{"formula": "HZO (HfZrO₄)", "sg": "P4̄m2", "xc": "HSE06", "computed band gap [eV]": 5.95}